Task: estimate the r2SCAN+rVV10 result for tBuNH2 adsorbed on bare Ru(0001) (molecularly adsorbed at 0.99 per nm²) (remark: this method missed its lab check).
Answer: adsorption energy (negative if bound) -1.64 eV